Calculated properties

Calculations on the reaction N-SiH2(NHtBu)* + NH3 → N-SiH2(NH2)* + tBuNH2 (co-reactant's ligand exchange; following N-H* + SiH2(NHtBu)2 → N-SiH2(NHtBu)* + tBuNH2; the grafted Si is bonded to one NH of the surface) on β-Si3N4(0001) substrate with reactive-site densities of 6.0 NH2/nm² and 6.0 NH/nm² (surface cell area 1.50 nm²) with r2SCAN+rVV10 yield a QTAIM (Bader) charge of the reacting Si atom at the transition state of 3.03 e and a QTAIM (Bader) charge of the reacting H atom at the transition state of 0.50 e.
With r2SCAN+rVV10, we obtain for the reaction OH* + HexSH → C6H13S* + H2O (HexSH = hexanethiol) on methylated amorphous SiO2 with 2.8 Si-CH3/nm² and 1.4 OH/nm² (model of SiOCH) (1.45 nm² surface unit cell) (remark: one patch of a glass that a learned potential made; the slab may have a lower form) a partial charge of the reacting Si atom at the transition state from Bader analysis of 3.27 e, a partial charge of the reacting O atom at the transition state from Bader analysis of -1.33 e, a partial charge of the reacting S atom at the transition state from Bader analysis of -0.62 e and a partial charge of the reacting H atom at the transition state from Bader analysis of 0.54 e.